Calculated properties

Compound, Symmetry, Case, lab value, Theory, Remark, Computed band-gap energy [eV]
Hf2S3Se, Pm, "sheet, 2 layers", -, HSE06+D3, -, 1.7
Y₄Os₂Ni₂SiGe₇, No. 8, -, -, DFT-PBEsol, -, 0.0
CoSn₂, No. 140, -, -, AM05, -, 0.0
Nb₂NiPtSi₄, No. 115, -, -, SOGGA, -, 0.0
Hf₃Si₂(1 0 1), No. 127, d_slab = 6.4 Å, -, hybrid DFT (HSE06), -, 0.0
Y₂ScCu₃, No. 123, -, -, HISS, -, 0.0
monoclinic GeO₂(0 0 1), -, d_slab = 4.4 Å, "bulk GeO2 (rutile, P42/mnm): band gap 4.68 eV", hybrid DFT (HSE06), -, 3.5
CuAuO2, P63/mmc, "(10-10) surface, 10.3 Å film", -, optPBE-vdW, -, 0.0
TaTe3, P21/m, -, -, optB86b-vdW, -, 0.0
Y₄CTe₂(1 1 0), No. 12, d_slab = 10.9 Å, -, DFT (r2SCAN), -, 0.0
ScWN₃, No. 11, -, -, DFT-PBEsol, -, 1.4
Co₂PtNi₂, -, "(110)-cut slab, about 7 Å thick, orientation given in the ordered crystal's axes, with aluminum in place of the outermost platinum", -, hybrid DFT (HSE06), -, 0.0
Ga6Sn, P4/nbm, "(101) surface, 9.4 Å film", -, DFT (r2SCAN), -, 0.0
Sn₂AsTe(11-20), No. 160, d_slab = 6.1 Å, -, SCAN+rVV10, -, 0.0
La₄InGa₃O₁₂, No. 2, -, -, B3PW91, -, 5.4
FrRb4H5, Immm, "(100) surface, 6.4 Å film", -, DFT-PBEsol, -, 1.7
diamond cubic Si(3 1 1), No. 227, H-capped slab of thickness 13.1 Å, bulk Si (Fd-3m): band gap 1.17 eV (0 K), hybrid DFT (HSE06), -, 1.6
Sc₆PtTe₂(10-10), No. 189, d_slab = 20.1 Å, -, HSE12, -, 0.0
TaW₂Mo(1 1 0), No. 99, d_slab = 4.5 Å, -, DFT (r2SCAN), -, 0.0
Hf₂Te₃, No. 11, -, -, DFT (LDA), -, 0.0
Hf5SSe8Te, Cm, "sheet, 2 layers", -, r2SCAN+rVV10, -, 0.8
YCu3P2, P-3m1, -, -, hybrid DFT (HSE06), -, 0.0
PtGe₂, No. 58, -, "band gap 0 eV (metallic, no gap)", hybrid DFT (HSE06), -, 0.0
Ag₂In₅Sn(0 1 0), No. 8, d_slab = 6.4 Å, -, hybrid DFT (HSE06), -, 0.0
HfZrAg₂(1 1 0), No. 99, d_slab = 4.8 Å, -, v2-sregTM, -, 0.0
PtPd2Cu, Cmcm, "(110) surface, 10.8 Å film", -, hybrid DFT (HSE06), -, 0.0
CaLa₄Y, No. 123, -, -, hybrid DFT (HSE06), -, 0.0
FeAsO4, Pmn21, -, -, hybrid DFT (HSE06), "not the ground state; doubtful: the k-points may have missed a band edge, or a crossing of bands", 3.1
Pd₄Au₅(1 0 0), No. 139, d_slab = 12.8 Å, -, hybrid DFT (HSE06), -, 0.0
LaScAgGa(1 1 0), No. 216, d_slab = 5.1 Å, -, HISS, doubtful: the gap is so narrow that the bands may be crossed or inverted, 0.1
Co₃Pt, No. 139, -, -, hybrid DFT (HSE06), -, 0.0
clinopyroxene NaScGe₂O₆(0 0 1), -, d_slab = 8.0 Å, -, hybrid DFT (HSE06), -, 3.5